Calculated properties

- RbFeSiO₄ (space group I4̄, tetragonal): r2SCAN+U magnetic moment 0.00 μB/atom
- Cu4Si3 (space group P-3m1): r2SCAN meta-GGA magnetic moment 0.00 μB/atom
- LiTl₂CuSiTe₄ (space group C222, orthorhombic): r2SCAN+rVV10 magnetic moment 0.00 μB/atom
- CdZn₂S₃ (space group Cc, monoclinic): r2SCAN meta-GGA magnetic moment 0.00 μB/atom
- BiIr₂O₇ (space group Pca2₁, orthorhombic): r2SCAN+rVV10 (remark: the magnetic order is undecided) magnetic moment 0.00 μB/atom
- Li₅Fe₄Co₂As₆ (space group P4mm, tetragonal): r2SCAN meta-GGA magnetic moment 0.00 μB/atom
- AlF (space group P321, trigonal): r2SCAN meta-GGA magnetic moment 0.00 μB/atom
- Ag2(NO3)F (space group P-6m2): r2SCAN meta-GGA magnetic moment 0.00 μB/atom